| crystal | space group | functional | first-order pressure coefficient of the electronic gap [meV/GPa] | calculated volumetric deformation potential of the energy gap [eV] | calculated volume deformation potential of the minimum direct band gap [eV] | B [GPa] |
|---|---|---|---|---|---|---|
| CuAgBa$_{2}$S$_{2}$F$_{2}$ | P$\bar{4}$m2 | r²SCAN | 62.6 | -3.85 | -3.85 | 61.5 |